## TaZrCu (space group I4mm), neutral Zr vacancy, 27-atom cell
r2SCAN results
N(E) within ~0.4 eV of E_F: 0.852 states/eV per atom

## Co3Ni2Cu3Al8 (space group Pmm2)
SCAN results
N(E) within ~0.4 eV of E_F: 0.315 states/eV per atom
spin polarisation near the Fermi level: 1.08 %
highest spin magnetic moment among all atomic sites: 0.791 μB

## Ti2CN (space group R-3m), Pb incorporated on the Ti sublattice (Pb(Ti)), 1 in 14
LDA results
N(E) within ~0.4 eV of E_F: 0.351 states/eV per atom

## PtAuIn4 (space group R-3m)
LDA results
N(E) within ~0.4 eV of E_F: 0.372 states/eV per atom

## ordered Hf0.8Ti0.2C (space group R-3m), neutral Ti vacancy (V(Ti)), 40-atom cell
PBEsol results
N(E) within ~0.4 eV of E_F: 0.252 states/eV per atom

## Ta3Nb2VN6 (space group P3)
revTPSS results
N(E) within ~0.4 eV of E_F: 0.173 states/eV per atom

## WSiC2 (space group P6_3mc), neutral C vacancy (V(C)) (3-fold site), 32-atom cell
PBE results
N(E) within ~0.4 eV of E_F: 0.424 states/eV per atom

## La6In8ICl (space group I4/m)
WC results
N(E) within ~0.4 eV of E_F: 0.475 states/eV per atom